HfTiAl [P63/mmc, no. 194] | MACE-MPA-0 (machine-learned potential) | elastic constant C44: 63.90 GPa | Hill-averaged Poisson ratio: 0.293 | polycrystalline longitudinal elastic wave velocity vl: 5.324 km s⁻¹ | vt (polycrystal): 2.882 km s⁻¹ | θD from the mean sound velocity: 364.4 K
TiTa2Mo5 [I4/mmm] | EAM (force field) | elastic constant C44: 103.8 GPa | Hill-averaged Poisson ratio: 0.312 | polycrystalline longitudinal elastic wave velocity vl: 5.573 km s⁻¹ | vt (polycrystal): 2.916 km s⁻¹ | θD from the mean sound velocity: 383.0 K
AgTlO2 [R-3m] | SevenNet-0 (machine-learned potential) | elastic constant C44: 4.66 GPa | Hill-averaged Poisson ratio: 0.411
Ga5P2As2Sb [R3m, no. 160] | PET-OMAD-S (machine-learned potential) | elastic constant C44: 31.87 GPa | Hill-averaged Poisson ratio: 0.267 | Vickers hardness (empirical model): 5.422 GPa | polycrystalline longitudinal elastic wave velocity vl: 4.756 km s⁻¹ | vt (polycrystal): 2.682 km s⁻¹ | θD from the mean sound velocity: 313.7 K
Na2CuCl3 [I4/mmm, no. 139] | MACE-MPA-0 (machine-learned potential) | elastic constant C44: 13.43 GPa | Hill-averaged Poisson ratio: 0.289 | polycrystalline longitudinal elastic wave velocity vl: 3.836 km s⁻¹ | vt (polycrystal): 2.091 km s⁻¹ | θD from the mean sound velocity: 252.2 K
MgY2Te4 [R-3m, no. 166], in the unit cell of MgBi2Te4 | PET-MAD-S 1.6+D3(BJ) (machine-learned potential) | elastic constant C44: 10.86 GPa | Hill-averaged Poisson ratio: 0.248
V4Fe4Zn3Cu [I4mm] | SevenNet-0 (machine-learned potential) | elastic constant C44: 40.18 GPa | Hill-averaged Poisson ratio: 0.400 | polycrystalline longitudinal elastic wave velocity vl: 5.510 km s⁻¹ | vt (polycrystal): 2.250 km s⁻¹ | θD from the mean sound velocity: 325.4 K
Co4Pd3 [I4/mmm, no. 139] | EAM (force field) | elastic constant C44: 92.26 GPa | Hill-averaged Poisson ratio: 0.356 | polycrystalline longitudinal elastic wave velocity vl: 5.090 km s⁻¹ | vt (polycrystal): 2.406 km s⁻¹ | θD from the mean sound velocity: 344.0 K
La2GeBr2 [P-3m1, no. 164] | PET-OMAD-S+D3(BJ) (machine-learned potential) (remark: doubtful: it relaxed to a cell whose proportions differ from the given one's by over 8%) | elastic constant C44: 28.21 GPa | Hill-averaged Poisson ratio: 0.317
Ni3CuAl3 [R3m, no. 160] | SevenNet-0 (machine-learned potential) | elastic constant C44: 51.38 GPa | Hill-averaged Poisson ratio: 0.357 | polycrystalline longitudinal elastic wave velocity vl: 5.978 km s⁻¹ | vt (polycrystal): 2.822 km s⁻¹ | θD from the mean sound velocity: 401.9 K
LiAgGa2Se4 [I-4, no. 82] | MACE-MPA-0 (machine-learned potential) | elastic constant C44: 23.70 GPa | Hill-averaged Poisson ratio: 0.310 | polycrystalline longitudinal elastic wave velocity vl: 3.567 km s⁻¹ | vt (polycrystal): 1.871 km s⁻¹ | θD from the mean sound velocity: 213.0 K
Ta2TiSiC4 [P3m1] | PET-MAD-S 1.6 (machine-learned potential) | elastic constant C44: 91.00 GPa | Hill-averaged Poisson ratio: 0.314 | polycrystalline longitudinal elastic wave velocity vl: 6.285 km s⁻¹ | vt (polycrystal): 3.276 km s⁻¹ | θD from the mean sound velocity: 465.4 K